Simulation summary

compound  space group  method  AFQMC correction to the cohesive energy [eV per atom]
Cs2CaBr4  I4/mmm, no. 139  AFQMC on cohesion (against r2SCAN+rVV10)  -0.08
caesium hydrogen monofluorophosphate  P-1, no. 2  AFQMC on cohesion (against r2SCAN)  -0.01
ilmenite zinc tin trioxide  -  AFQMC on cohesion (against r2SCAN)  0.02
beta-diboron trioxide  Cmc21, no. 36  AFQMC on cohesion (against r2SCAN)  -0.06
wurtzite GaN  P63mc  AFQMC on cohesion (against r2SCAN+rVV10)  -0.02
KYO2  R-3m, no. 166  AFQMC on cohesion (against r2SCAN)  0.05
Cs2KAsF6  Fm-3m, no. 225  AFQMC on cohesion (against r2SCAN)  0.01
magnesium gallium sulfide  I-4, no. 82  AFQMC on cohesion (against r2SCAN+rVV10)  -0.05
magnesium hydroxide fluoride  Pnma, no. 62  AFQMC on cohesion (against r2SCAN)  -0.02
Na3LiS4  P-6m2, no. 187  AFQMC on cohesion (against r2SCAN+rVV10)  -0.04
GeSiON2  Cm, no. 8  AFQMC on cohesion (against r2SCAN)  0.07
CsNaCdS2  I-4m2  AFQMC on cohesion (against r2SCAN)  0.04
CaMgF4  Cmc21, no. 36  AFQMC on cohesion (against r2SCAN)  -0.09
Sr2Ca(PO4)2  R-3m, no. 166  AFQMC on cohesion (against r2SCAN)  -0.06
NaCl-type baria  -  AFQMC on cohesion (against r2SCAN)  -0.08
GeSiO4  I-4, no. 82  AFQMC on cohesion (against r2SCAN)  0.03